| crystal | space group | case | method | result |
|---|---|---|---|---|
| orthorhombic BaCaF5 | Pmmm, no. 47 | - | r²SCAN | average QTAIM charge of Ba 1.74 e; average QTAIM charge of Ca 1.71 e; average QTAIM charge of F -0.69 e |
| Mg5InAl | C2/c | - | r²SCAN | In 5s PDOS at E_F (states/eV/In atom) 0.082; In 5p PDOS at E_F (states/eV/In atom) 0.37; Al 3p PDOS at E_F (states/eV/Al atom) 0.40 |
| triclinic Mn8O13F3 | P1, no. 1 | - | r2SCAN+U | volume 9.8 A^3/atom |
| K2USbO6 | Fm-3m | - | r2SCAN+U | total magnetic moment per atom 0.00 μB per atom |
| cubic LaIrSi | P213, no. 198 | - | r²SCAN | mean La Bader volume 22.2 Å3; mean Ir Bader volume 29.3 Å3; mean Si Bader volume 14.4 Å3 |
| Ni3Zn2Sb | P-3m1 | - | r²SCAN | reflectance at 450 nm 38 %; reflectance at 550 nm 50 %; reflectance at 633 nm 48 %; reflectance at 650 nm 47 % |
| La2AgInS5 | Cmc21 | - | r2SCAN shifted to the HSE06 gap | static refractive index n(0) 2.67; clamped-ion dielectric permittivity ε(∞) 7.15; real refractive index (589 nm) 2.90; static electronic birefringence 0.036; optical anisotropy Δn (589 nm) 0.041; direct absorption onset at α = 1 μm⁻¹ 2.54 eV |
| Tl2BiNpS4 | P2/m | - | r2SCAN+rVV10 | total magnetic moment per atom 0.00 μB per atom |
| W3MoCr4 | P4/mmm | - | r²SCAN | magnetic moment at the Mo site -0.19 μB |
| monoclinic La2Mn3Sb3O14 | C2/m, no. 12 | - | r2SCAN+U | onset of opposite-spin states below the top of the valence band 0.51 eV; absolute difference between majority- and minority-spin CBM energies 0.52 eV |
| orthorhombic Sr2Cu3Si | Pmm2, no. 25 | - | r²SCAN | bandwidth of hyperbolic dispersion 0.00 eV; average interband ε₂ between 800 and 2500 nm 29 |
| tetragonal Sr2CaGe2 | P4/mbm, no. 127 | - | r²SCAN | volume 30.4 A^3/atom |
| C5H4Br2S4 | P21/c | - | r2SCAN+rVV10 shifted to the HSE06 gap | n(589 nm) at 34° from the a axis 1.91; index of refraction along b at a wavelength of 589 nm 2.17; index of refraction at 589 nm for light polarized 41° from the c-axis 2.43 |
| monoclinic La2PdAu2 | C2/m, no. 12 | - | r²SCAN | incompressibility 64 GPa |
| tetragonal Cu2FeGa | P4/mmm, no. 123 | - | r²SCAN | 3d-projected electron count per Cu site in the occupied bands 9.7; band center ε_3d − E_F of occupied Cu states -3.42 eV; 3d-projected electron count per Fe site in the occupied bands 6.8; band center ε_3d − E_F of occupied Fe states -2.62 eV; 4s-projected electron count per Ga site in the occupied bands 1.3; band center ε_4s − E_F of occupied Ga states -7.19 eV |
| Mg2NiIn | P4/mmm | - | r²SCAN | volume-specific absorption cross-section σ_abs/V of a small sphere in H₂O (400–700 nm) 12 μm²/μm³; volume-specific absorption cross-section σ_abs/V of a small sphere in H₂O (700–1350 nm) 3.0 μm²/μm³ |
| trigonal KSbTeSe | P3m1, no. 156 | - | r2SCAN+rVV10 | energy spacing of the two uppermost valence bands 0.68 eV |
| Y2Si3 | Imm2 | - | r²SCAN | incompressibility 82 GPa |
| orthorhombic La3Sb2Se | Fddd, no. 70 | 121Sb Mössbauer spectrum | r2SCAN+rVV10 | average isomer shift relative to InSb 1.13 mm/s |
| tetragonal LiCuBr2 | I-42d, no. 122 | - | r²SCAN | hole effective mass in the ab plane 4.1 mₑ; effective mass of holes in the c direction 2.7 mₑ |
| YbGaGe | P63/mmc | - | r²SCAN | average QTAIM charge of Yb 1.37 e; average QTAIM charge of Ga -0.31 e; average QTAIM charge of Ge -1.06 e |
| PtOF2 | Pca21 | - | r2SCAN+rVV10 | hole effective mass along the a axis 7.1 mₑ; effective mass of holes in the c direction 9.8 mₑ; hole effective mass along [010] 23 mₑ |
| rhombohedral K2TlCrI6 | R-3, no. 148 | - | r2SCAN+U+rVV10 | nearest-neighbour Cr–I distance 2.76 Å; nearest-neighbour Tl–I distance 3.35 Å; nearest-neighbour K–I distance 3.51 Å |
| monoclinic KAm2F8 | C2/m, no. 12 | - | HSE | calculated E_g (direct) 0.22 eV |